Calculated properties

bare Ru(0001) vs. methylated a-SiO2 as a SiOCH model (2.8 nm⁻² Si-CH3, 1.4 nm⁻² OH), initial uptake of bis(cyclopentadienyl)cobalt with no inhibitor, precursor at 10 Pa by transition-state theory on rev-vdW-DF2//r²SCAN+rVV10 (no better than guessing on published processes) (remark: this method missed its lab check on sticking probabilities; first steps on ideal surfaces, not a film's selectivity; one patch of a glass that a learned potential made; the slab may have a lower form; this approach missed its lab check on selectivity; uptake on Ru(0001) may be too high) => log10 of the uptake rate ratio of Ru(0001) to SiOCH at 150 °C 15.3, log10 of the uptake rate ratio of Ru(0001) to SiOCH at 250 °C 12.3, log10 of the uptake rate ratio of Ru(0001) to SiOCH at 350 °C 10.3